Computed values

vacancy-ordered double perovskite Cs2HfCl6
functional: DD-r²SCANH with spin-orbit coupling
DD-r²SCANH Eg(min. direct) − Eg(fundamental): 0.00 eV

Sr4Cd3Se7 in R3, no. 146
functional: r²SCAN+rVV10
heat of formation: -1.59 eV/atom

BiCdO3 in R3, no. 146, gap: HSE06, wavelength: 589, thickness: 500
functional: r²SCAN with independent particles and HSE06's gap, at long wavelengths
zero-frequency IPA refractive index n(0): 2.57
Δn(ω→0) in the IPA: 0.040

NaCaP in Pnma, no. 62
functional: GGA-PBEsol
heat of formation: -0.81 eV/atom

KNa2B3O6 in C2/c, no. 15
functional: r²SCAN
net magnetic moment μ: 0.00 μB/atom

scheelite-type LaAsO4
functional: a calculation of effective masses (r²SCAN on HSE06's structure, without spin-orbit coupling)
mean hole effective mass mh*: 6.39 mₑ
DOS effective mass of electrons mde: 1.42 mₑ
lightest principal electron mass: 1.24 mₑ
electron effective mass in the heaviest direction: 1.61 mₑ
energy separation to the next conduction band at the CBM: 0.63 eV
hole DOS mass: 11.87 mₑ

ordered Ba0.5Sr0.5Al4 in P4/mmm, no. 123
functional: r²SCAN
calculated bandgap: 0.00 eV

LiCd2Br2Cl3 in P3m1, no. 156
functional: r²SCAN+D4
εs: 7.8